DFT results

At the PBEsol level, Si: the Si(001) surface with 1 B and 1 C added, structure 9dd820 shows a relative energy (starting structure = 0) of -0.15 eV.